Simulation summary

Within HSE, V2O5 in P4mm (metal: Li, role: cathode, start: crystal) is found to have a capacity for Li down to 1.5 V of 442 mAh/g and a change of volume with Li down to 1.5 V of -3 %.